r²SCAN with independent particles and HSE06's gap, where absorption reaches 1 per μm predicts that F8Sn3 (C2/m) (remark: by direct transitions alone, 0.23 eV above the indirect gap) has a photon energy at which the absorption coefficient reaches 1 μm⁻¹ of 4.85 eV.

r²SCAN+rVV10 predicts that Li4Si3Zn5 (Amm2) has a magnetization M of 0.00 Bohr magnetons per atom.

r²SCAN gives CuF2 (P2_1/c) a density ρ of 5.00 g/cm^3, an energy relative to the most stable decomposition products of 26 meV/atom and a cohesive energy per atom of 3.69 eV atom⁻¹.

r²SCAN+D4, averaged at 300 K gives 3R-CCl2Lu2 a direction-averaged hole mass of 2.46 m0.

a learned potential, quasi-harmonic to first order, on a structure that the potential relaxed and DFT didn't gives Ca3Ir3Mg4 (Im-3m) an average linear thermal expansion coefficient at 300 K (machine-learning potential) of 11.4 ppm/K, a mean α_L (ML potential, 300–1000 K) of 12.0 ppm/K, a MLIP-predicted mode-averaged Gruneisen parameter at T = 300 K of 1.18, a thermal pressure coefficient αK_T at 300 K (MLIP) of 2.04 MPa/K, a lattice thermal expansion coefficient (1/a)(da/dT) at 300 K with an ML potential of 11.4 ppm/K and a MLIP-predicted axial thermal expansion coefficient α_b at 300 K of 11.4 ppm/K.

r²SCAN predicts that In2Ga2Si3O10 (Fdd2) has a magnetization M of 0.00 Bohr magnetons per atom.

r²SCAN predicts that S2ScY2 (I4/mmm) has a volume of 22.6 A^3/atom.

HSE predicts that AlC2LiN4 (C2/m) (remark: without LO-TO splitting) has a highest optical phonon frequency at Γ of 2193 1/cm.

r²SCAN predicts that β-AlNaO2 has a static dielectric constant κ of 5.5.

GGA-PBE gives Y3Sc3RuTe2 (P-62m) a minimum directional plasma frequency of 1.58 eV, a largest principal plasma frequency of 1.71 eV, a square root of the Fermi-surface average of v_F² of 1.55 10⁵ m/s, a product of bulk resistivity and electron mean free path of 32.1 10⁻¹⁶ Ω m², a resistivity times electron mean free path along the axis where the product is smallest of 29.7 10⁻¹⁶ Ω m² and a ρ × λ (worst-case axis) of 33.5 10⁻¹⁶ Ω m².

anisotropic Eliashberg theory in PBEsol gives Al2SrZn2 (I4/mmm) a superconducting transition temperature from anisotropic Eliashberg theory of 0.0 K.

r²SCAN, of the electrons alone, at long wavelengths gives Ca2MgO6Te (R-3) an optical index n of 1.855 and a birefringence magnitude of 0.011.

r²SCAN+rVV10 gives BeCO3 (Ama2) a magnetization M of 0.00 Bohr magnetons per atom.

r²SCAN+rVV10 gives BaTeCl6 (R-3) a ΔH_f of -1.56 eV atom⁻¹.

r²SCAN predicts that Ga8Pa3Tc3 (Immm) (remark: the magnetic order is undecided) has a magnetization M of 0.06 Bohr magnetons per atom.

r²SCAN gives Cd2F2O2 (P2_1/c) a density ρ of 6.31 g/cm^3, an energy relative to the most stable decomposition products of 98 meV/atom and a cohesive energy per atom of 3.17 eV atom⁻¹.